First-principles data

The $\mathrm{N_{S}}$ defect (site 3 of 4) in Al$_2$Zn$_3$S$_6$ (R3) (substitution level 1/18) was studied in MACE-MPA-0 (machine-learned potential), where its substitution energy equals 2.84 eV.
Within r²SCAN, the $\mathrm{Fe_{Mn}}$ defect in rutile-type manganese(II) fluoride (substitution level 1/8) is found to have a substitution energy of 1.65 eV.